* the reaction HfBr* + H* → Hf* + HBr* on Si-terminated HfSi(210) (axes b < c < a): r2SCAN+rVV10//rev-vdW-DF2 (remark: the same calculation in rev-vdW-DF2 missed its lab check; no saddle, and the path may rise further) energy of the proposed path's top above the separately adsorbed reactants 2.90 eV